Calculated properties

vdW-DF-cx run on Ca2ZnN2 (I4/mmm), (100) surface, 7.1 Å film (remark: doubtful: it includes the strain energy of another functional's geometry) finished: surface energy γ = 1.4 J m-2
GGA-PBEsol run on Zr2IrP (P21/m), (010)-oriented surface, 3.8 Å thick film finished: surface energy γ = 2.0 J m-2
r²SCAN run on KGaPo2 (I4/mcm), (100) surface, 8.7 Å film finished: surface energy γ = 0.2 J m-2
PET-OMat-S (machine-learned potential) run on Na3SbCo2O6 (C2/m), (010) surface, 13.6 Å film finished: surface energy γ = 0.8 J m-2
DFT-LDA run on Hf3ZrC2N2 (C2/m), (010) surface, 6.5 Å film (remark: doubtful: it includes the strain energy of another functional's geometry) finished: surface energy γ = 3.7 J m-2
DFT-LDA run on Y2AuSi2 (P4/mbm), (100) surface, 6.8 Å film (remark: doubtful: it includes the strain energy of another functional's geometry) finished: surface energy γ = 1.7 J m-2
r²SCAN run on Fe2Mo (P63/mmc), (10-10)-oriented surface, 12.0 Å thick film (remark: doubtful) finished: surface energy γ = 2.7 J m-2
MACE-MPA-0 (machine-learned potential) run on BaSi2 (P6/mmm), (10-11) surface, 14.5 Å film finished: surface energy γ = 0.4 J m-2